Computed values

Y3Ru2 (space group I4/mmm) / r2SCAN+rVV10 / R at λ = 450 nm: 42 % / R at λ = 550 nm: 47 % / R at λ = 633 nm: 52 % / R at λ = 650 nm: 53 %
PtRhB (space group Fdd2) / r2SCAN meta-GGA / partial DOS of Rh 4d states at EF per eV and Rh atom: 0.67 / partial DOS of Pt 5d states at EF per eV and Pt atom: 0.47 / partial DOS of B 2p states at EF per eV and B atom: 0.091
MnVP2O10H2 (space group P-1) / r2SCAN+U / hole band mass in a direction inclined at 11° to [001]: 1.8 m_0 / effective hole mass along a direction tilted 27° from the normal to the b–c plane: 5.1 m_0 / effective mass of holes at 9° to the ac-plane normal: 24 m_0
NaMoO6As (space group Pca2_1) / r2SCAN meta-GGA / electron DOS effective mass: 3.5 m_0 / effective density of states in the conduction band at 300 K: 1.7e+20 cm⁻³ / CB1–CB2 separation: 0.00 eV / valence-band hole effective mass: 8.4 m_0 / density of states effective mass of holes: 7.8 m_0 / hole effective density of states (Nv) at 300 K: 5.5e+20 cm⁻³
Zr4GaC2Bi (space group P-6m2) / r2SCAN meta-GGA / resistivity–mean free path product along the worst axis: 84.1 ×10⁻¹⁶ Ω m²
Fe6CoPt (space group R-3m) / r2SCAN meta-GGA / resistivity–mean free path product along the worst axis: 12.5 ×10⁻¹⁶ Ω m² / spin polarisation of the current: 81 %
Ga2ZnMg4 (space group Cmcm) / r2SCAN meta-GGA / minimum magnesium–zinc bond distance d_min: 2.72 Å / minimum magnesium–gallium bond distance d_min: 2.79 Å
La2HgC2 (space group C2/c) / r2SCAN meta-GGA / C–C nearest-neighbor distance: 1.34 Å / minimum lanthanum–carbon bond distance d_min: 2.48 Å / minimum lanthanum–mercury bond distance d_min: 3.25 Å
Sn4Mn4Nd3 (space group Immm) / r2SCAN meta-GGA / mean Bader effective charge QB of Nd: 1.39 e / mean Bader effective charge QB of Mn: 0.24 e / mean Bader effective charge QB of Sn: -1.28 e
NiMnSi (space group P-62m) / r2SCAN meta-GGA / interband contribution to ε2 at 3 eV: 15 / interband contribution to ε2 at 5 eV: 7.8
Fe2IrSi (space group Immm) / r2SCAN meta-GGA / Fe–Fe nearest-neighbor distance: 2.48 Å / minimum iridium–silicon bond distance d_min: 2.48 Å
antiperovskite AlDy3C / r2SCAN meta-GGA (remark: metallic, and in good metals electrons carry most of the heat) / bulk modulus divided by modulus of rigidity: 1.22 / speed of longitudinal sound waves: 4.82 km s⁻¹ / transverse sound velocity: 3.01 km s⁻¹ / average elastic wave velocity vm: 3.32 km s⁻¹ / Debye temp.: 347 K / minimum phonon thermal conductivity: 0.74 W/(m·K)